| crystal | symmetry | case | functional | net spin moment [μB/atom] |
|---|---|---|---|---|
| GeCr2SiTe6 | R3 | atomically thin sheet, 1 layer thick | LDA | 0.6 |
| FePdPb4 | I422 | - | r²SCAN | 0.5 |